| formula | symmetry | functional | remark | result |
|---|---|---|---|---|
| rhombohedral RhF3 (01-12) grown on rhombohedral InBO3 (10-11) | - | r2SCAN+rVV10 | - | work of separation 1.34 J/m²; shortest distance across 1.97 Å; interface dipole 1.63 eV |
| cubic KBr (100) grown on TiO2 (100) (P42/mnm) | - | r2SCAN+rVV10 | - | work of separation 0.374 J/m²; shortest distance across 2.65 Å; interface dipole -0.530 eV |
| Al3Sc (111)/V-terminated V2AlC (0001) (211 MAX type) | - | r2SCAN+rVV10 | - | work of separation 3.96 J/m²; work of adhesion (at most twice the metal's surface energy) 3.00 J/m²; contact angle 0 degrees; spacing 2.25 Å |
| orthorhombic AgCuS (010)/tetragonal SrO2 (001) | - | r2SCAN+rVV10 with HSE06 band edges | - | valence offset (film less substrate) 0.374 eV; conduction offset (film less substrate) -3.20 eV |
| tetragonal PdHg (110) grown on monoclinic SrBi2O4 (100) | - | r2SCAN+rVV10 | - | shortest distance across 2.68 Å; interface dipole 1.27 eV |
| interface between La0.9Si0.1O1.55 and GaN | - | dielectric-dependent PBE0 | a learned potential made the glass | calculated insulator gap 5.44 eV |
| Fm-3m Au(110) on F-43m CuI(110) | - | r2SCAN+rVV10 with HSE06 band edges | this method failed a lab check: a barrier's change between two metals on one substrate | electron barrier 2.01 eV; hole barrier 0.550 eV |
| P-43m Cu3TaS4(110) on Fd-3m Ge(110) | - | r2SCAN+rVV10 with HSE06 band edges | - | valence offset (film less substrate) -1.56 eV; conduction offset (film less substrate) 0.614 eV |
| fluorite-type PtIn2 (111) grown on cubic LaMg (110) | - | r2SCAN+rVV10 | - | work of separation 2.16 J/m²; shortest distance across 2.82 Å; contact potential 0.877 eV |
| hexagonal LaCu2 (0001)/cubic CeO2 (111) stack | - | r2SCAN+rVV10 with HSE06 band edges | this method failed a lab check: a barrier's change between two metals on one substrate | electron barrier 0.707 eV; hole barrier 2.77 eV |
| monoclinic Ba2CaP2 | P21/c, #14 | r2SCAN+rVV10 | - | bulk modulus 36 GPa |
| Fm-3m ScAs(100) on I41/amd ThCl4(001), fit 2 | - | r2SCAN+rVV10 | - | shortest distance across 2.64 Å; interface dipole -0.174 eV |
| interface between Mg0.8Nd0.2O1.1 and 4H-SiC | - | r2SCAN with hybrid band edges | a learned potential made the glass; 4f levels left out | hole barrier 2.28 eV |
| Ni (001)/HfO2 (001) (tetragonal zirconia structure) | - | r2SCAN+rVV10 | - | spacing 1.61 Å |
| cubic Ni3Ge (111) grown on hexagonal WSe2 (0001) | - | r2SCAN+rVV10 | - | shortest distance across 2.50 Å; interface dipole 0.730 eV |
| tetragonal SrNb4O6 (001)/zircon-type ZrSiO4 (110) stack | - | r2SCAN+rVV10 with HSE06 band edges | this method failed a lab check: a barrier's change between two metals on one substrate | electron barrier 0.953 eV; hole barrier 5.54 eV |
| hcp Er (10-11) grown on orthorhombic NaAlF4 (010) | - | r2SCAN+rVV10 | - | shortest distance across 2.44 Å; interface dipole 1.87 eV |
| NiAl (110)/AlF3 (10−10) (rhombohedral trifluoride type) | - | r2SCAN+rVV10 with HSE06 band edges | - | electron barrier 2.29 eV |
| ilmenite-type CuVO3 | R-3, #148 | r²SCAN | - | work of adhesion to Pd(001) by r2SCAN 1.02 J/m² |
| Mo0.25W0.75S2/WSSe heterobilayer | - | r2SCAN+rVV10 | - | binding energy 18.0 meV/Å²; spacing 3.50 Å; interface dipole 0.0643 eV |
| Fd-3m LaRh2(111) on C2/m Ga4GeO8(20-1) | - | r2SCAN+rVV10 | - | shortest distance across 2.17 Å; interface dipole -3.07 eV |
| palmierite-type Ba3V2O8 (01-12) grown on orthorhombic SrHfO3 (001) | - | r2SCAN+rVV10 | - | work of separation 1.41 J/m²; shortest distance across 1.77 Å; interface dipole -0.989 eV |
| tetragonal Ba2Nb5O9 (001) grown on rhombohedral IrF3 (10-11) | - | r2SCAN+rVV10 | - | shortest distance across 1.96 Å; interface dipole -5.21 eV |
| L12 VRh3 (110)/trigonal La2O3 (0001) stack | - | r2SCAN+rVV10 with HSE06 band edges | this method failed a lab check: a barrier's change between two metals on one substrate | electron barrier 1.90 eV; hole barrier 3.37 eV |
| δ-Ni2Si (001) grown on orthorhombic BaAg2 (011) | - | r2SCAN+rVV10 | - | work of separation 2.06 J/m²; shortest distance across 2.55 Å; contact potential 2.36 eV |
| cubic KZnF3 (100)/cubic Ge (100) | - | r2SCAN+rVV10 with HSE06 band edges | - | valence offset (film less substrate) -4.12 eV; conduction offset (film less substrate) 1.59 eV |
| P63/mmc LaSeF(10-10) on Pc Ag2ZnSiS4(010) | - | r2SCAN+rVV10 with HSE06 band edges | - | valence offset (film less substrate) 0.379 eV; conduction offset (film less substrate) -0.153 eV |
| orthorhombic Mg2SiO4 (010) grown on monoclinic ScNbO4 (010) | - | r2SCAN+rVV10 | - | work of separation 1.72 J/m²; shortest distance across 1.92 Å; interface dipole -0.0543 eV |
| Hg0.0625Mg0.9375S0.6875Se0.25Te0.0625–InP heterointerface on a (110) InP substrate | - | HSE06 + spin-orbit coupling | this method failed a lab check: barrier for electrons | electron barrier from the first layer into the second -0.420 eV |
| hexagonal PtSb (10-11) grown on cubic BP (100) | - | r2SCAN+rVV10 | - | shortest distance across 1.99 Å; interface dipole 0.244 eV |
| Pt(111) on TeO2(100) (paratellurite structure) | - | r2SCAN+rVV10 with HSE06 band edges | - | electron barrier 2.44 eV |
| triclinic Cu23Ag17 | P1, #1 | r²SCAN | - | formation energy 0.1 eV per atom |